Calculated properties

crystal; space group; system; functional; remark; result
trigonal CoCl2; P-3m1; 2D sheet, layer count 3; rev-vdW-DF2; -; cleavage energy E_cl 0.25 J/m2
SnBa2O4; -; (001) slab, ≈13 Å thick, Ba → Pb substitution at the outermost Ba sites; PBE; -; IP 5.05 eV
NiCoSi2; -; (010) slab, film thickness ~12 Å, plane indexed on the ordered lattice, Pt replacing the outermost Co atoms; PBEsol; -; vacuum work function 4.72 eV
ScAl4InN6; Cm; -; PET-OMAD-S (machine-learned potential); -; incompressibility 230 GPa
rhombohedral CrLiSSe; R3m; neutral vacancy on the sulfur sublattice, 28-atom simulation cell; PBE; -; "mean radial displacement of the defect's first coordination shell (positive outward) 0.242 Å; largest atomic shift in the host crystal 0.328 Å"
monoclinic Y2In5ScN8; Pm; -; LDA; -; calculated bandgap energy 0.77 eV
HfPtSe4; P-3m1; Sn substituting for Pt, 1 in 4; PBE+D3(BJ); doubtful: the average over energy may be far from the value at the Fermi level itself, and can even change the other way; electronic DOS in a window of about ±0.4 eV centered on the Fermi energy 0.123 states/eV per atom
Sc2O3; R-3c; Pb substituting for Sc, 25% Pb; PBE; -; "a-axis lattice constant 5.527 Å; length of lattice vector c 14.64 Å; average distance from the impurity site to the 6 nearest atoms 2.429 Å; volume change per atom 8.605 %"